Calculated properties

Crystal & Case & Functional & Result \\
\hline
third intermediate in breaking the Ti-O bond of the TiO$_{2}$ model cluster Ti(OH)F$_{2}$-OTi(OH)$_{3}$ with HF$_{2}$⁻ ions in water & 3 further explicit waters, etchant at 1 mol/L, a path on which the metal first binds the new group; at this point: with the bond whole and a new group other than water on the metal & B3LYP-D4/C-PCM & titanium–oxygen separation along the bond to the leaving group 2.027 Å \\
reaction of TiF$_{4}$ with CH$_{3}$CH$_{2}$OH to form Ti(CH$_{3}$CH$_{2}$O)F$_{3}$ and HF in the gas phase & - & ωB97X-D3(BJ) & Ti-O bond length in the first product (bond formed by the reaction) 1.74 Å; Ti-O Mayer BO (bond formed, product 1) 1.09; charge on Ti in the first product from Hirshfeld population analysis 0.76 e; distance between the newly bonded H and F atoms in the second product 0.93 Å; BO_Mayer(H–F) of the new bond in product 2 0.97 \\